Computed values

tetragonal TaHf2Ge2 (space group P4/mbm, tetragonal) by r2SCAN => bulk modulus 165 GPa
rhombohedral ordered Sn0.5Ge0.5Se (space group R3m, rhombohedral) by r2SCAN+rVV10 => bulk modulus 38 GPa